## Hg4SnTe4Se (Cm)
GLLB-SC results
effective mass of electrons: 0.15 m_e

## wurtzite AlN, +3% [1-100]/[11-20] shear strain
TM results
effective mass of electrons: 0.30 m_e

## In2Ga3P5 (Cm)
DFT-PBEsol results
effective mass of electrons: 0.08 m_e

## Ag2SnPbTe4 (Fmm2)
hybrid DFT (HSE06) results
effective mass of electrons: 0.70 m_e